Simulation summary

| formula | space group | case | theory | remark | result |
|---|---|---|---|---|---|
| TiZr2Pt | Ama2 | - | PET-OMAD-S (machine-learned potential) | - | lowest zone-center optical phonon frequency (negative if imaginary) 98.38 cm-1 |
| HgZn3Se4 | R3m, No. 160 | - | DFT-PBEsol | - | lowest zone-center optical phonon frequency (negative if imaginary) 24.10 cm-1; lattice contribution to the thermal conductivity normal to the c axis at 300 K 2.860 W/(m K) |
| CuNiO2 | C2/m | - | DFT-r2SCAN | doubtful | lowest zone-center optical phonon frequency (negative if imaginary) 146.3 cm-1 |
| LiGaTe2 | P3m1 | - | r2SCAN+rVV10 | - | lowest zone-center optical phonon frequency (negative if imaginary) -69.26 cm-1 |
| HfN (hafnium(III) nitride) | P-62m, No. 189 | - | DFT-HSE06 | - | lowest zone-center optical phonon frequency (negative if imaginary) 108.0 cm-1 |
| 4H-Ag | P63/mmc | +2.4% uniaxial strain along [11-20] | MACE-MPA-0 (machine-learned potential) | - | lowest zone-center optical phonon frequency (negative if imaginary) 43.98 cm-1 |
| Sr2IrCd | Cm, No. 8 | ε_biax = +2.25% in the (001) plane, all other strains zero | DFT-HSE06 | - | lowest zone-center optical phonon frequency (negative if imaginary) 73.83 cm-1 |
| ZnPd2Cu | Fm-3m, No. 225 | using the MgPd2Cu cell parameters | DFT-PBEsol | - | lowest zone-center optical phonon frequency (negative if imaginary) 139.6 cm-1 |
| In3Al2P2Sb3 | R3m, No. 160 | -1.5% biaxial strain parallel to (0001) | DFT-PBEsol | - | lowest zone-center optical phonon frequency (negative if imaginary) 27.75 cm-1 |
| In2GaAlP3Sb | Cm, No. 8 | -1% biaxial strain parallel to (001) | PET-OMAD-S (machine-learned potential) | - | lowest zone-center optical phonon frequency (negative if imaginary) 50.99 cm-1 |
| AsSeCl | C2/m, No. 12 | pressure: 1 GPa | rVV10 | - | lowest zone-center optical phonon frequency (negative if imaginary) 64.43 cm-1 |
| Zn4SeSPo2 | I-4, No. 82 | +3% strain applied along the [110] axis | DFT-r2SCAN | - | lowest zone-center optical phonon frequency (negative if imaginary) 53.12 cm-1 |